DFT results

tetragonal intermetallic NiRh3Ag2Cu6 in I4mm was studied in r2SCAN meta-GGA, where its mass per unit volume equals 10.23 g/cm³, its avg. NN distance r_NN equals 2.582 Å, its lattice parameter a equals 3.816 Å, its cell length c equals 21.51 Å, its avg. distance from Rh to its 12 NNs equals 2.618 Å and its avg. distance from Ni to its 12 NNs equals 2.590 Å.
Zr2TiSn2Se10 in C2/m was studied in r²SCAN+D3(BJ), where its V/N equals 25.3 Å³/atom.
orthorhombic calcium titanium oxide (CaTi2O4) in Cmcm was studied in AM05, where its density of states within about 0.4 eV of the Fermi energy equals 0.429 states/eV per atom.
A (110)-oriented surface of orthorhombic intermetallic FeIr2Rh in Pmm2 (d_slab = 4.3 Å) was studied in optB88-vdW (remark: not the ground state), where its total magnetic moment per atom equals 0.73 μ_B/atom.
A (11-20)-oriented surface of rhombohedral actinium gallium fluoride (AcGaF6) in R-3m (d_slab = 7.1 Å) was studied in HISS, where its ionisation energy equals 11.70 eV.
In_i^× in tetragonal indium gallium phosphide (In3GaP4) in I-42m (32-atom cell, chemical potentials of the pure elements) was studied in HSE06 hybrid DFT (remark: doubtful: it includes the strain energy of another functional's geometry), where its defect formation energy equals 4.17 eV.
Within optB88-vdW, v_Pt^× (next to 3 Ga) in hexagonal magnesium platinum gallium silicide (Mg4Pt2GaSi) in P-6m2 (simulation box of 32 atoms) is found to have a density of states within about 0.4 eV of the Fermi energy of 0.211 states/eV per atom.
In_i^× in tetragonal indium gallium aluminum phosphide (InGaAl2P4) in I-4 (32-atom cell, chemical potentials of the pure elements) was studied in DFT-LDA (remark: doubtful: it includes the strain energy of another functional's geometry), where its defect formation energy equals 4.08 eV.
tetragonal cesium rubidium palladium hydride (CsRbPdH4) in I-4m2 was studied in SevenNet-l3i5 (machine-learned potential), where its V/N equals 24.4 Å³/atom.
V_Br^× in orthorhombic rubidium lithium silver bromide (RbLiAg2Br4) in I222 (simulation box of 32 atoms) was studied in HSE06 hybrid DFT, where its theoretical largest energy gap near the Fermi level equals 2.108 eV and its theoretical energy of the lowest unoccupied state relative to the highest occupied state equals 0.000 eV.
AgCd2InSe4 in Fmm2 was studied in PET-OMat-S (machine-learned potential), where its V/N equals 29.5 Å³/atom.
Within r2SCAN meta-GGA, Co_Ga^× (8-fold site) in tetragonal intermetallic FeCo4Ga3 in P4/mmm (32-atom cell, chemical potentials of the pure elements) (remark: doubtful) is found to have a defect formation energy of 0.48 eV.
orthorhombic lithium scandium telluride (LiScTe2) in Pnnm was studied in HSE06 hybrid DFT, where its V/N equals 25.4 Å³/atom.
Within HSE12s+SOC, tetragonal intermetallic SrScPd2Al in I-4m2 is found to have a density of states within about 0.2 eV of the Fermi energy of 0.532 states/eV per atom.
The (11-20) surface of La6RhCo2 in P-31m (7.0 Å film) was studied in HSE06 hybrid DFT, where its density of states within about 0.2 eV of the Fermi energy equals 0.924 states/eV per atom.
A (010)-oriented surface of orthorhombic titanium manganese antimonide (TiMnSb) in Pnma (d_slab = 7.6 Å) was studied in r2SCAN meta-GGA (remark: doubtful), where its density of states within about 0.2 eV of the Fermi energy equals 0.422 states/eV per atom, its DOS spin polarization near E_F equals -98.29 % and its highest spin magnetic moment among all atomic sites equals 3.966 Bohr magnetons.